DFT results

Formula; Space group; System; Method; DOS within ~0.4 eV of E_F [states/eV per atom]
Ti3Mo13; #38; vanadium on the Mo site (site 6 of 7), 1 of 26 replaced; r2SCAN+D3(BJ)-ATM; 0.630
Ti4NbAl11; P4mm; -; optB88-vdW; 0.434
Mg2Ga; #159; In on the Ga site (site 1 of 2), 1 of 18 replaced; GGA-PBEsol; 0.344
AuAg; #74; -; GGA-PBEsol; 0.270